Task: estimate the r2SCAN + T-matrix and Boltzmann transport result for the silicon monovacancy (V_Si) in beta-Si₃N₄ (charge -4, no free-carrier scattering, 1e20 defects/cm³, averaged over directions) (remark: this method missed its lab check on dopants that give free carriers; the defect's scattering is probably a little low; this method makes the pure crystal's conductivity far too high; a defect's relative effect may be much too large; a lower structure may have been missed; this charge state may not be the stable one).
Answer: reduction in lattice thermal conductivity at 300 K 59 %

Task: estimate the r2SCAN+rVV10 result for a surface Si atom (bonded to 4 O; 2.2 Å below the adsorbate-free surface's top heavy atom) beside reacted ClF3 (split into ClF (with no bond to the surface), CH3F (with CH3 from the slab, with no bond to the surface) and F (on Si)) on amorphous SiO₂ surface at a coverage of 4.1 Si-CH₃ groups per nm² (coverage 0.69 per nm²) (remark: one small patch, and a learned potential made the glass; other products may be lower).
Answer: shortest Si-O bond distance 1.60 angstrom and maximum bond distance r_max(Si–O) 1.64 angstrom

Task: estimate the r2SCAN+rVV10 result for a vanadium substituent on the W sublattice of unsupported monolayer 2H-WS₂.
Answer: favoured charge state q for EF in the middle of the gap -1 e

Task: estimate the DFT-LDA result for a periodic (110) heterostructure of rutile-structured TiO₂ and SnO₂ (1 and 3 cation planes in turn, stress-free, space group Pm, the ideal rutile cell's axes a ≤ b, single domain at 0 K and fixed strain) (remark: the same calculation in r2SCAN+rVV10 missed its lab check; undoped rutile TiO2 comes out much too soft).
Answer: cross-plane relative permittivity εr between applied fields of ±1 MV/cm 16.3, out-of-plane polarisation induced by a field of 1 MV/cm 1.36 μC/cm² and out-of-plane ESD at 1 MV/cm 0.67 J/cm³

Q: What does r²SCAN give for orthorhombic V₃B₄ (space group Immm) (remark: not checked against measurements)?
A: The V d-state weight in the summed PDOS at EF is 91 % and the B p-state weight in the summed PDOS at EF is 8 %.

Task: estimate the r2SCAN+rVV10 result for aluminum- and silicon-doped Pca2_1 HfO₂ with the two dopants on 6.25% and 3.12% of the cation sites respectively and 1.56% of the O sites vacant for charge compensation (stress-free, one quasi-random Hf29Al2SiO63 cell, uniform polarization reversal with oxygen crossing the cation planes, through Pbcm).
Answer: average anion displacement relative to the cations 0.827 angstrom and average effective charge carried by an anion during switching -2.03 e

Q: What does BEEF-vdW on rescaled rev-vdW-DF2 geometries give for Si-terminated MnP-type RhSi(011) with As substituted for one Rh atom 3.3 Å below the surface (axes b < a < c) (remark: the same calculation in rev-vdW-DF2 missed its lab check on pure metals; a whole plane shifted sideways, so it may depend on the slab's size)?
A: The energy change on replacing one rhodium atom with arsenic drawn from gaseous AsH₃ less 3/2 H₂, the removed atom going to solid rhodium is 2.43 eV.

Task: estimate the LAK on r2SCAN geometries result for an O atom (bonded to 2 In and 2 Zn at 1.95 to 2.26 Å) in amorphous InGaZnO4 of low density (5.24 g/cm³) (defect-free, quenched sample 8) (remark: such values missed their lab check; a learned potential made the glass).
Answer: C_Q(¹⁷O) -1.40 MHz

Q: What does a collision-limit estimate on ωB97M(2)//PBE0-D3(BJ) give for the gas-phase reaction HfF4(thf) → HfF4 + THF (thf: tetrahydrofuran) (remark: not checked against measurements)?
A: The upper bound on log10(k∞/s⁻¹) at 200 °C is 6.1, the upper bound on log10(k∞/s⁻¹) at 300 °C is 8.0 and the upper bound on log10(k∞/s⁻¹) at 400 °C is 9.4.

Task: estimate the r²SCAN result for an In atom (bonded to 5 O; 2.71 Å from the defect) at an O vacancy holding one H (charge +1; as H on metal; the missing O was bonded to 1 In and 2 Ga; nearest metals Ga at 1.9 Å, Ga at 1.9 Å, In at 2.7 Å, Zn at 3.4 Å and In at 3.5 Å) in amorphous indium gallium zinc oxide with an atomic ratio of In:Ga:Zn = 1:3:2 (remark: not checked against measurements; a learned potential made the glass; without the cell's charged background, about 0.2 eV higher per unit of positive charge; with the core hole its sign may differ).
Answer: ΔEB(In 1s, initial state) with respect to the pristine-film In average 0.59 eV and defect-induced initial-state shift in the In 1s binding energy of the same atom 0.29 eV

Q: What does HSE06 + a hydrogenic model with r2SCAN's band mass give for the B interstitial in rhombohedral Bi₂Te₃ (space group R3̄m) (remark: a lower state may be missing; spin-orbit coupling matters here, and is left out; this method missed its lab check)?
A: The E(+/0) - E_VBM is 0.83 eV and the E_CBM - E(+/0) is 0.00 eV.

Task: estimate the r2SCAN with a full core hole result for an O atom (of a hydroxyl; neighbours Zn at 2.03 Å (which has 4 O), In at 2.14 Å (6 O), In at 2.44 Å (6 O); H at 0.973 Å; 0.97 Å from the defect) at interstitial H (charge +1; as a hydroxyl; nearest metals Zn at 2.4 Å, In at 2.6 Å, In at 2.6 Å, Ga at 2.9 Å and Ga at 3.0 Å) in amorphous In-Ga-Zn oxide (In:Ga:Zn = 1:2:1) (1 eV broadening, energy scale calibrated to ZnO's measured peak) (remark: not checked against measurements; a learned potential made the glass).
Answer: maximum cross-section σ_max of the 1st of 2 O K-edge absorption peaks 1.16 Mb and X-ray absorption cross-section σ at the 2nd of 2 O K-edge peaks 0.66 Mb

Q: What does DFT-LDA give for RP-structured Ba₃Zr₂O₇ ((001) film at -2% biaxial strain, space group Ccce, the ideal Ruddlesden-Popper cell's axes a ≤ b) (remark: the same calculation in r2SCAN+rVV10 missed its lab check; r2SCAN+rVV10 missed a lab check of how strain shifts anatase's soft mode)?
A: The wavenumber of the soft transverse optical phonon polarised along a is 120 cm^-1, the soft-mode frequency (E ∥ b) is 120 cm^-1, the wavenumber of the soft transverse optical phonon polarised along c is 156 cm^-1, the a-axis soft-mode contribution normalized to the a-axis ionic dielectric constant is 0.13, the fraction of the b-axis ionic permittivity due to the soft mode is 0.13 and the c-axis soft-mode contribution normalized to the c-axis ionic dielectric constant is 0.26.

Task: estimate the rev-vdW-DF2 result for the reaction Al(CH3CH(CH2)CH3)2(N(CH3)2)* → Al(CH3CH(CH2)CH3)2* + N(CH3)2* on Al/Sc-terminated Al3Sc(111) (remark: this method missed its lab check).
Answer: forward barrier Ea,fwd, referenced to the adsorbed reactant 0.63 eV and apparent activation energy relative to the gas-phase reactant -1.37 eV

Q: What does r2SCAN+rVV10 give for the reaction SiH3Cl → SiH3* + Cl* on adsorbate-free Ge(100) with p(2×2) dimer buckling (1.28 nm² cell) (remark: not checked against measurements)?
A: The reaction energy with the products still adsorbed, referenced to the separated reactants is -1.35 eV.

Task: estimate the r²SCAN result for an O atom (bonded to 3 In and 1 Ga; 3.49 Å from the defect) at an O vacancy (charge 0; the missing O was bonded to 2 In and 1 Ga; nearest metals Ga at 1.6 Å, In at 1.7 Å, In at 2.2 Å, Zn at 3.8 Å and In at 3.9 Å) in amorphous In-Ga-Zn oxide (In:Ga:Zn = 2:1:1) (remark: not checked against measurements; a learned potential made the glass; with the core hole its sign may differ).
Answer: ΔEB(O 1s, initial state) with respect to the pristine-film O average -0.10 eV and defect-induced initial-state shift in the O 1s binding energy of the same atom 0.25 eV

Q: What does LAK + Landauer transport give for the bcc Mo(110) / 7.1 O atoms per nm² / bcc W(110) junction (listed from the bottom up, strained by up to 0.3%, close-packed rows parallel) (remark: the same calculation in r2SCAN missed its lab check on sharp joins of pure metals; an idealized interface)?
A: The Sharvin-corrected specific resistance is 1.32 fΩ m², the average reflection probability R for electrons incident from the lower Mo side is 63.9 %, the mean probability of electron backscattering into the upper W for incidence from that side is 42.5 % and the ballistic Landauer conductance per unit area is 0.4026 ×10¹⁵ S/m².

Q: What does r2SCAN on r2SCAN+rVV10 geometries give for the reaction Si-O + HF → Si-F + H-O of one molecule with one Si-O bond in OH-containing amorphous SiO₂ (OH/Si molar ratio 1/6, cell composition Si₃₆O₇₅H₆) (at one 1.61 Å bond picked for a low transition state, with the attacked Si bonded to 4 O, and the leaving O to 2 Si at an angle of 130° to the bond) (remark: the same calculation in r2SCAN+rVV10 missed its lab check on reaction energies; the glass is a bond-switching model; the attacked bond doesn't fully break)?
A: The energy of reaction from the separated gas molecule and glass, negative when energetically favored is 0.30 eV.

Q: What does RPBE//rev-vdW-DF2 give for Mo((CH3)3CN)2(N(CH3)2)2 adsorbed on Mo(110) (remark: the same calculation in rev-vdW-DF2 missed its lab check)?
A: The surface binding energy of the adsorbate, Eb (negative if bound) is -0.43 eV and the formation energy ΔEf with respect to solid molybdenum and gaseous CH₄, NH₃ and H₂ is 12.55 eV.

Task: estimate the r²SCAN result for O trapped at a vacancy of N in TaN (space group P-6m2) (O next to 6 Ta and 8 N, including the vacancy's formation, O taken from H2O with release of H2, removed N referred to the pure element) (remark: not checked against measurements).
Answer: solution energy without ZPE correction 1.79 eV and ZPE-corrected solution energy 1.57 eV

Task: estimate the optB88-vdW//rev-vdW-DF2 result for the reaction Ti(N(CH3)2)2(C2H5)Cl* → Ti(N(CH3)2)2(C2H4)Cl* + H* on Al-terminated Al3Ti(110) (remark: the same calculation in rev-vdW-DF2 missed its lab check; further bonds break past the saddle).
Answer: forward barrier Ea,fwd, referenced to the adsorbed reactant 0.52 eV

Q: What does r2SCAN+rVV10 give for a surface Ru atom (bonded to 6 Al and 4 Ru, and to Cl of the adsorbate; 0.1 Å above the adsorbate-free surface's top heavy atom; one of 2 alike) beside intact adsorbed SiH2Cl2 on clean (110)-oriented RuAl surface (coverage 1.00 per nm²) (remark: at best metastable, as a reacted form is lower)?
A: The shortest Ru-Al bond distance is 2.57 angstrom, the maximum bond distance r_max(Ru–Al) is 2.62 angstrom, the length of the shortest ruthenium–ruthenium bond is 2.97 angstrom, the longest Ru–Ru bond is 3.05 angstrom and the Ru–Cl bond length to the adsorbate is 2.61 angstrom.

Q: What does scalar-relativistic MP2 give for an isolated pair of neutral K and Pt atoms (lowest electronic state found, relative to the separate atoms) (remark: not checked against measurements; lacks spin-orbit coupling, which matters here)?
A: The energy relative to the separated atoms at R = 1.6 Å is 6.701 eV, the energy relative to the separated atoms at R = 1.8 Å is 0.950 eV, the energy relative to the separated atoms at R = 2 Å is -1.209 eV and the energy relative to the separated atoms at R = 2.2 Å is -1.741 eV.

Task: estimate the r2SCAN+rVV10 result for a free-standing (011) film of 8 cation layers cut from polar orthorhombic (Pca21) ZrO2 (polar axis c, at +1.5% biaxial strain, bare, faces named by its polarization as cut) (remark: not checked against measurements; the film left that phase as it relaxed, and what it became depends on the search).
Answer: layer-averaged cation Bader charge (cation layer 7, numbered from the positive face of the polarisation) 2.64 e and layer-averaged cation Bader charge (cation layer 8, numbered from the positive face of the polarisation) 2.62 e